First-principles data

* monoclinic zirconium cobalt silicide (Zr3CoSi3) (C2/m), Ta(Zr) (7-fold site), 1 in 18: MACE-MPA-0 (machine-learned potential) ΔE_sub 1.02 eV
* orthorhombic GeSi (Pmmn), Al(Si), 1 in 16: HSE06 ΔE_sub 0.68 eV
* MgZrGa2 (P4/mmm), Zn substituting for Ga, 1 in 16: PET-OMAD-S (machine-learned potential) ΔE_sub 0.25 eV
* monoclinic tantalum niobium phosphide (Ta3Nb5P8) (Cm), C(P) (site 4 of 8), 1 in 16: r2SCAN+SOC (remark: doubtful: it includes the strain energy of another functional's geometry) ΔE_sub 2.46 eV
* cubic rubidium silver nickel fluoride (Rb2AgNiF6) (Fm-3m), (110) slab, 11.9 Å film: r2SCAN specific surface energy 0.53 J m⁻²
* rhombohedral zinc tin fluoride (ZnSnF6) (R-3), Ga(Sn), 1 in 4: r2SCAN cell spin magnetic moment 1 Bohr magnetons, largest single-site spin moment (m_max) 0.113 Bohr magnetons
* tetragonal MoCr4 intermetallic (I4/m): PBEsol lowest zone-center optical phonon frequency (negative if imaginary) 192.6 1/cm
* rhombohedral zirconium niobium nitride (Zr4NbN5) (R-3m), neutral C(i), 30-atom cell, from the pure elements: HSE06 (remark: doubtful: it includes the strain energy of another functional's geometry) E_f 3.72 eV